Ge(100)-(2×1), with one OH and one H on each dimer, and every OH on the same side of the row, Si atom (in ClH2Si; bonded to 2 H and Cl, and to O of the surface) of the adsorbed product of the step O-H* + SiH2Cl2 → O-SiH2Cl* + HCl, coverage 0.78 per nm²
functional: HSE06 ΔSCF on r2SCAN+rVV10 geometries
remark: not checked against measurements; the product may have lower forms
Si 2p3/2 binding energy shift with respect to Si bound to 2 H and 2 Cl atoms in gaseous SiH₂Cl₂: -2.16 eV